formula, symmetry, functional, daylight transmittance of a 10 nm film [%]
YAuO, P4/nmm, r2SCAN meta-GGA, 28